DFT results

Calculations on MgScZr2N4 (I-4m2) with r²SCAN yield a rigidity modulus of 167 GPa and a Young modulus of 401 GPa. With r2SCAN+U, we obtain for BiNiO4 (I4_1md) a rigidity modulus of 57 GPa and a Young modulus of 152 GPa.